{"compound": "gaseous hexafluoroacetylacetone (enol) (Hhfac)", "system": "O atom (bonded to C; accepting an H bond from O), isolated molecule", "method": "r2SCAN+rVV10", "internuclear distance of the oxygen-carbon bond [Å]": 1.23, "H···A hydrogen-bond length (accepted from O) [Å]": 1.60}
{"compound": "zinc-blende GaAs", "system": "Cu_Ga center, charge -2", "method": "HSE", "distance between Cu and its 4 nearest As neighbours [Å]": 2.37, "radial force constant kr between Cu and each of its 4 nearest As neighbours [eV/Å²]": 4.3}
{"compound": "cubic RuSi(111) surface", "space_group": "Pm-3m", "system": "outer planes as cut: Ru/Si/Ru/Si at depths of 0.0/0.8/1.7/2.5 Å", "method": "r2SCAN+rVV10//rev-vdW-DF2", "remark": "not checked against measurements", "surface formation energy (at mid-range chemical potentials) [J/m^2]": 2.63}
{"compound": "amorphous-phase InGaZnO4", "system": "O atom (bonded to 1 Ga and 3 Zn; 2.90 Å from the defect) at an O vacancy holding one H (charge -1; as H on metal; the missing O was bonded to 3 In and 1 Zn; nearest metals Zn at 1.7 Å, In at 2.0 Å, In at 2.3 Å, In at 2.3 Å and Zn at 3.0 Å)", "method": "HSE06 on r2SCAN geometries", "remark": "such values missed their lab check; a learned potential made the glass; it may ionize in a larger cell; metals trap two of the electrons, and in HSE06 such forms are almost never as stable as charge +1", "electric quadrupole coupling constant C_Q of the O-17 nucleus [MHz]": 2.29}
{"compound": "α-quartz SiO2", "system": "(Na_i–C_Si) defect complex, charge 0, C1 symmetry, local vibrational mode: the highest of 2, mainly a stretch of O-C", "method": "r²SCAN", "remark": "its lab check passed, but had no case like this", "harmonic vibrational wavenumber [cm-1]": 1347, "harmonic vibrational wavenumber after ¹²C → ¹³C isotopic substitution of the defect's C [cm-1]": 1326, "ω_harm (¹⁶O→¹⁸O, one O at 1.32 Å from defect C) [cm-1]": 1315}
{"compound": "anatase (TiO2)", "system": "(H_i–Y_Ti) defect complex, in its lowest form at each charge", "method": "r²SCAN", "remark": "not checked against measurements", "defect relaxation volume for q = 0 [Å³]": 17.0, "slope of the defect formation energy versus biaxial strain in the (001) plane (tensile positive) for charge state 0 [meV/%]": -206, "minimum ∂E_form/∂ε over orientations, uniaxial tension along [100] with lateral relaxation, charge state 0 [meV/%]": -126, "strain derivative of the defect formation energy for uniaxial stress along [100] (tensile strain positive), charge state 0, maximum over defect orientations [meV/%]": -41}
{"compound": "amorphous phase of In-Ga-Zn-O with 1:4:1 cation stoichiometry", "system": "O atom (bonded to 1 In and 2 Ga; 2.78 Å from the defect) at an O vacancy holding two H (charge 0; as two H on metals; the missing O was bonded to 1 In and 2 Ga; nearest metals Ga at 2.1 Å, Ga at 2.4 Å, In at 2.5 Å, Ga at 2.9 Å and Ga at 3.3 Å)", "method": "r²SCAN", "remark": "such values missed their lab check; a learned potential made the glass", "electric quadrupole coupling constant C_Q of the O-17 nucleus [MHz]": 5.39, "asymmetry parameter η of the electric field gradient tensor": 0.50}
{"compound": "4H-SiC", "system": "(F_i–B_C) defect complex, in its lowest form at each charge", "method": "r²SCAN", "remark": "not checked against measurements", "algebraically smallest eigenvalue of Pij, the elastic dipole tensor, in the 0 charge state (positive if the crystal expands) [eV]": 12.6, "P2 (q = 0), elastic dipole tensor eigenvalue with P1 ≤ P2 ≤ P3 (positive for expansion) [eV]": 13.8, "highest principal component of the elastic dipole tensor, P_max (charge state 0, positive for expansion of the host) [eV]": 34.9}
{"compound": "amorphous Ga-Zn-O with Ga:Zn = 5:1", "system": "O atom (bonded to 3 Ga at 1.84 to 1.93 Å) (the lower in coupling of 2 such), defect-free, quenched sample 2", "method": "r²SCAN", "remark": "such values missed their lab check; a learned potential made the glass", "electric quadrupole coupling constant C_Q of the O-17 nucleus [MHz]": 5.02, "asymmetry parameter η of the electric field gradient tensor": 0.38}
{"compound": "reaction Ti(CH3CH(CH3)O)4* → Ti(CH3CH(CH3)O)3(CH3C(CH3)O)* + H* on Si-terminated C49-TiSi2(021) (axes a < c < b)", "method": "RPBE//rev-vdW-DF2", "energy of the activated complex relative to the reactant in the gas phase [eV]": 2.18}
{"compound": "Si(100)-2×1 saturated with coadsorbed OH and H (one pair per dimer, all OH on one side of the row)", "system": "reaction O-H* + AlCl3 → O-AlCl2* + HCl (first ligand exchange), 1.18 nm² cell", "method": "HSE06-D3(BJ)//r2SCAN+rVV10", "remark": "its k-points omit Γ, so the gap may be too wide", "slab LUMO energy relative to vacuum after the reaction step (any gaseous product removed) [eV]": -4.17}
{"compound": "CH3N(CH)CH2(ads) on Ir(111)", "method": "rev-vdW-DF2", "remark": "this method missed its lab check", "formation energy (gas-phase references: CH4, NH3, H2) [eV]": 2.02}
{"compound": "zinc-blende GaP", "system": "B_P center", "method": "r²SCAN", "shortest B–Ga separation, defect charge -1 [Å]": 2.07, "off-center displacement of B (charge state -1) [Å]": 0.01, "shortest B–Ga separation, defect charge -2 [Å]": 2.07, "off-center displacement of B (charge state -2) [Å]": 0.03}
{"compound": "the gas-phase ion-pair formation e⁻ + CoCp(CO)(NH3) → CoCp(NH3)⁻ (as loosely held pieces) + CO⁺ + e⁻", "method": "ωB97M-V//ωB97X-D3(BJ)", "remark": "not checked against measurements; the double hybrid and the other functionals disagree; a ground state's spin is unsure; a structure keeps a stray imaginary mode", "thermochemical threshold at 0 K [eV]": 15.70}
{"compound": "amorphous phase of In-Ga-Zn-O with 10:1:1 cation stoichiometry", "system": "O atom (bonded to 4 In at 2.11 to 2.31 Å), defect-free, quenched sample 1", "method": "r²SCAN", "remark": "such values missed their lab check; a learned potential made the glass", "electric quadrupole coupling constant C_Q of the O-17 nucleus [MHz]": 1.83, "asymmetry parameter η of the electric field gradient tensor": 0.58}
{"compound": "dissociation of adsorbed CH3C(CH2)CH3 into CH3C(CH2)CH2* and H* on Si-terminated t-WSi2(112) (tetragonal)", "method": "harmonic transition-state theory on optB88-vdW//rev-vdW-DF2", "remark": "the same calculation in rev-vdW-DF2 missed its lab check on barriers", "log10 of the rate constant of the forward reaction in s⁻¹ at 200 °C": 8.2, "log10 of the rate constant of the forward reaction in s⁻¹ at 300 °C": 9.2, "log10 of the rate constant of the forward reaction in s⁻¹ at 400 °C": 9.9, "log10(k_rev/s⁻¹) at 300 °C, per site at unit coverages": 5.5, "log10 of the reaction probability per incident gas molecule at 300 °C": 0.0}
{"compound": "bond cleavage in MoNI3* yielding MoNI2* and I* on the Mo/N-terminated (001) facet of β-phase Mo2N", "method": "optB88-vdW//rev-vdW-DF2", "remark": "the same calculation in rev-vdW-DF2 missed its lab check; the program warned about an electronic state", "ETS − EIS, with the adsorbed reactant as initial state [eV]": 0.04}
{"compound": "IrH(PF3)3* → Ir(PF3)3* + H* on Al/Ir-terminated IrAl(110)", "method": "rev-vdW-DF2", "breaking Ir-H bond distance at the TS [Å]": 2.28, "absolute value of the transition-state imaginary frequency, frozen slab [cm-1]": 412, "net adsorbate charge at the transition state from Bader analysis [e]": -1.04, "zero-point energy correction to the forward activation energy [eV]": -0.03}
{"compound": "one K atom on free-standing graphene with a six-atom hole (one ring) whose 6 rim atoms each carry one H", "system": "at the transition state for passing through", "method": "r2SCAN+rVV10", "remark": "the spin state depends on the k-mesh", "local magnetic moment on the K atom from Hirshfeld partitioning [μ_B]": 0.01, "total magnetic moment [μ_B]": 0.65}
{"compound": "wurtzite GaN with Zn on 16.7% of the cation sites and Si on 16.7% of the cation sites", "system": "stress-free, one quasi-random Ga32Zn8Si8N48 cell, single domain", "method": "GGA-PBEsol", "remark": "the same calculation in r2SCAN+rVV10 missed its lab check", "d33 [pm/V]": 2.7, "d31 [pm/V]": -1.5, "d15 [pm/V]": -3.2, "piezoelectric strain coefficient d33,f of a laterally clamped film, along c [pm/V]": 1.93}
{"compound": "normal As–As bond in the vicinity of the In0.5Ga0.5As(001)/Al2O3 interface (In0.5Ga0.5As with As termination)", "system": "1.2 Å into the In0.5Ga0.5As from interface 1, the upper As-terminated (001) face of In0.5Ga0.5As against Al2O3, total charge 0, reaction: among the atoms of As-As + HF, a step that breaks As-As, Al-O and F-H and forms As-As, As-H, Al-F and Al-F", "method": "r2SCAN+rVV10 + transition-state theory with a kT/h prefactor", "remark": "one path at one site in one model; a more direct path may be much lower; an end point may not be fully relaxed; the path dips below its start; not checked against measurements", "common logarithm of the forward rate coefficient in s⁻¹, with zero-point correction, at 125 °C": 9.5, "common logarithm of the forward rate coefficient in s⁻¹, with zero-point correction, at 400 °C": 11.1}
{"compound": "the gas-phase reaction [Ga(SiH3)3]2 → 2 Ga(SiH3)3", "method": "a collision-limit estimate on PBE0-D3(BJ)", "remark": "not checked against measurements", "log₁₀ of the upper-bound high-pressure-limit rate coefficient in s⁻¹ at 200 °C": 9.4, "log₁₀ of the upper-bound high-pressure-limit rate coefficient in s⁻¹ at 300 °C": 11.4, "log₁₀ of the upper-bound high-pressure-limit rate coefficient in s⁻¹ at 400 °C": 12.9}
{"compound": "gas-phase dissociative ionization e⁻ + SbCl2(SMe) → SbCl2⁺ + SMe + 2 e⁻", "method": "r2SCAN-D4//ωB97X-D3(BJ)", "remark": "not checked against measurements", "thermochemical threshold at 0 K [eV]": 10.79}
{"compound": "amorphous phase of In-Ga-Zn-O with 5:1:6 cation stoichiometry", "system": "O atom (bonded to 2 In, 1 Ga and 1 Zn; 2.22 Å from the defect) at interstitial H (charge -1; as a hydroxyl; nearest metals Zn at 2.4 Å, Zn at 2.5 Å, In at 2.6 Å, In at 2.6 Å and In at 3.1 Å)", "method": "r²SCAN", "remark": "not checked against measurements; a learned potential made the glass; it may ionize in a larger cell; metals trap two of the electrons, and in HSE06 such forms are almost never as stable as charge +1; includes a lasting rearrangement of the glass; without the cell's charged background, about 0.2 eV higher per unit of positive charge; with the core hole its sign may differ", "initial-state contribution to the O 1s binding energy shift from the average over O atoms in the defect-free film [eV]": 0.26, "initial-state O 1s core-level binding energy shift relative to the same atom in the defect-free structure [eV]": 0.01}
{"compound": "gaseous MnCp(CO)2(NH3)", "method": "ωB97M-V//PBE0-D3(BJ)", "electronic ground-state spin multiplicity": 1}
{"compound": "bare (-111) surface of monoclinic HfO2", "system": "band of the Mo-Cl stretch of Cl bonded to Mo (one mode per cell) at the reacting site after the step MoO2Cl2 → MoO2Cl* + Cl*, 1.3 nm² cell", "method": "GGA-PBEsol", "remark": "such values missed their lab check in r2SCAN+rVV10; the product may have lower forms", "ω_harm [cm-1]": 411}
{"compound": "cubic TaC", "space_group": "Fm-3m", "system": "W_i center", "method": "r²SCAN", "QTAIM atomic charge q(W) [e]": 0.77, "W site moment, m(W) [μ_B]": 0.0, "relaxation volume [Å³]": 27.9, "nearest W–C separation [Å]": 1.98, "nearest W–Ta separation [Å]": 2.27}
{"compound": "zinc-blende Si0.5Ge0.5", "space_group": "F-43m", "system": "Vac_Si center, an ordered alloy, charge -3, spin 1/2, about C2v symmetry, nucleus: Si with 4 Ge at 2.41 to 2.47 Å, 2.47 Å from the atom with the most spin, mean of 2 alike", "method": "r2SCAN on HSE06 geometries", "atomic spin population (Voronoi partitioning) [electrons]": 0.067}
{"compound": "SiHI* → SiH* + I* on the Si-terminated NbSi2(10-12) surface", "method": "RPBE//rev-vdW-DF2", "remark": "not checked against measurements", "surface reaction energy ΔE, each adsorbate in its own cell [eV]": -0.61}
{"compound": "gas-phase reaction CoCp(CO) + Si(OH)(NH2)3 → CoH(OSi(NH2)3)Cp(CO)", "system": "second reactant: a molecular model of a silanol on nitride; surface modeled: silicon nitride", "method": "transition-state theory with Eckart tunneling on PW6B95-D3(BJ)//ωB97X-D3(BJ)", "remark": "not checked against measurements; needs a change of spin, so may be far slower", "base-10 logarithm of the bimolecular rate constant in cm³ molecule⁻¹ s⁻¹ for the singlet path at 100 °C in the high-pressure limit": -31.0, "base-10 logarithm of the bimolecular rate constant in cm³ molecule⁻¹ s⁻¹ for the singlet path at 200 °C in the high-pressure limit": -28.1, "base-10 logarithm of the bimolecular rate constant in cm³ molecule⁻¹ s⁻¹ for the singlet path at 300 °C in the high-pressure limit": -26.1, "base-10 logarithm of the bimolecular rate constant in cm³ molecule⁻¹ s⁻¹ for the singlet path at 400 °C in the high-pressure limit": -24.7}
{"compound": "zinc-blende InP", "system": "Nb_In center, neutral, 2 unpaired electrons, 1e20 defects/cm³", "method": "r2SCAN + T-matrix and Boltzmann transport", "remark": "this method missed its lab check; leaves out scattering by the defect's spin or reorientation", "lattice thermal conductivity (LTC) at T = 200 K [W/(m·K)]": 57.9, "lattice thermal conductivity (LTC) at T = 400 K [W/(m·K)]": 29.9, "lattice thermal conductivity (LTC) at T = 600 K [W/(m·K)]": 19.0}
{"compound": "formation of adsorbed carbon and boron atoms from adsorbed BC on silicon-terminated TaSi2(10-12)", "method": "harmonic transition-state theory on rev-vdW-DF2", "remark": "this method missed its lab check on barriers; the surface itself rearranges", "log10(k_rev/s⁻¹) at 300 °C, per site at unit coverages": 4.2}